According to DD-RSH-CAM, Ca3ZnO4 [Cmmm] (-1.6% uniaxial strain along [001]) has a calculated E_gap of 6.1 eV.
According to PBEsol+DMFT, monoclinic TiZrS4Br4 [No. 5] has a calculated E_gap of 1.1 eV.
According to HSEsol+SOC, cubic ZnRh3 [No. 221] has a calculated E_gap of 0.0 eV.
According to HSE06, orthorhombic InTiHf3 [No. 44] (uniaxial strain ∥ [100]: +1%) has a calculated E_gap of 0.0 eV.
At the r2SCAN+SOC level, orthorhombic PtK2S2 [No. 71] shows a calculated E_gap of 1.5 eV.
According to HSE06, hexagonal Al2V [No. 191] has a calculated E_gap of 0.0 eV.
At the HSE06 level, tetragonal Ga2Ba3O6 [No. 139] (at the lattice parameters of Sr3Ga2O6) shows a calculated E_gap of 3.0 eV.
At the PBEsol+D3 level, orthorhombic GaBNP [No. 26] (uniaxial strain ∥ [100]: -1.2%) shows a calculated E_gap of 0.3 eV.